Computed values

| Formula | System | Functional | Remark | net GPC (Mo, 100 °C) [atoms/nm²] | net GPC (Mo, 200 °C) [atoms/nm²] | net GPC (Mo, 300 °C) [atoms/nm²] | net GPC (Mo, 400 °C) [atoms/nm²] |
|---|---|---|---|---|---|---|---|
| thermally activated ALD of molybdenum on Mo(110) with [MoH2(η5-C5H5)2] in the first half-cycle and NH3 in the second | doses: 10 Pa for 2 s then 100 Pa for 10 s, with 5 s purges | a mean-field microkinetic model on RPBE//rev-vdW-DF2 (worse than guessing on published processes) | this model missed its lab check; the model has no sink for the precursor's carbon, so any that stays limits growth; no growth of Mo, with solid C favoured; that may be false, as this functional puts deposition too far uphill | 0.00 | 0.00 | 0.00 | 0.00 |